First-principles data

* CO4Si (P2), +4.5% biaxial strain in the (001) plane: SevenNet-0 (machine-learned potential) (remark: without LO-TO splitting) maximum zone-center phonon frequency (no LO-TO splitting) 1210 cm^-1
* SrZrZn4Sb4 (P2/m), -1.5% biaxial strain in the (001) plane: PBEsol unit-cell edge length a 6.864 angstrom, length of lattice vector b 4.419 angstrom, cell parameter along the c axis 7.918 angstrom, ρ 6.412 g/cm3, mean nearest-neighbour distance 2.729 angstrom, minimum distance from Sb to its nearest neighbors 2.608 angstrom
* S5Se3SnTaZr2 (P3m1): rVV10 mean density of states in a window of roughly ±0.4 eV centred on EF 0.444 states/eV per atom
* ordered Ga0.25Al0.75N (P-43m), -2% biaxial strain in the (001) plane: PBEsol atomic volume 10.5 Å3/atom
* manganese(II) chloride (C2/m), -1.2% biaxial strain in the (001) plane: rVV10 maximum spin magnetic moment on a single atom 4.327 Bohr magnetons, E_strain 1.544 meV atom⁻¹, half-trace of the in-plane stress tensor (compression negative) -0.923 GPa
* ordered Zr0.5Hf0.25Ti0.25O2 (Immm), -0.8% biaxial strain in the (001) plane: PBEsol electron effective mass 1.14 m0
* WC-type tantalum nitride: r2SCAN ΔEf -1.33 eV atom⁻¹; vs expt.: TaN (phase not stated): formation enthalpy -58.2 kcal/mol (298 K)
* Ru6GeSi (P4/mmm): PET-OMat-S (machine-learned potential) atomic volume 13.9 Å3/atom